DFT results

Crystal & Space group & Case & Method & Result \\
\hline
Ba$_3$BiO & #221 & -1% (111) biaxial strain & DFT (r2SCAN) & density of states N(E) averaged over approximately E$_F$ ± 0.2 eV 0.515 states/eV per atom; strain energy per atom 1.825 meV/atom; mean biaxial stress (tension positive) -0.806 GPa \\
Fe$_5$PtCoNi$_3$ & #99 & -0.8% (001) biaxial strain & DFT-PBEsol & density of states N(E) averaged over approximately E$_F$ ± 0.2 eV 0.837 states/eV per atom; DOS spin polarization near E$_F$ -43.90 %; maximum spin magnetic moment on a single atom 2.657 μB; strain energy per atom 1.141 meV/atom; mean biaxial stress (tension positive) -2.174 GPa \\